BaCaGa4P4 (barium calcium gallium phosphide) (P-3m1), (11-20) facet, 3.9 Å thick film | r²SCAN | ionization potential (IP) 3.43 eV